DFT results

crystal & space group & case & theory & remark & vacuum work function [eV] \\
\hline
Pt$_2$GeSn & #59 & (001) facet, 13.7 Å thin film & r²SCAN & doubtful & 4.55 \\
Nb3Ag2 & I4/mmm & (110) surface, 4.7 Å film & HISS & - & 4.29 \\
Au$_4$Nb & - & (0001)-cut slab, ~12 Å slab cut parallel to {111} of the cubic parent structure, with Ag occupying the outermost Au sites & MGGAC & - & 4.36 \\
AlCuCoTa & #216 & (110) facet, 10.5 Å thin film & r²SCAN & - & 4.75 \\
RhHfAs & - & (10-10)-cut slab, slab thickness of about 11 Å, indexed in the ordered cell, Hf atoms nearest the surface replaced with Zr & rev-vdW-DF2 & - & 3.61 \\
IrRh2Al3 & P4/mmm & (101) surface, 11.3 Å film & OFR2 & - & 3.94 \\
SnIn & #141 & (110) facet, 8.6 Å thin film & LDA & - & 4.05 \\
IrPtGe2 & P21/m & (001) surface, 12.4 Å film & r²SCAN & - & 4.55 \\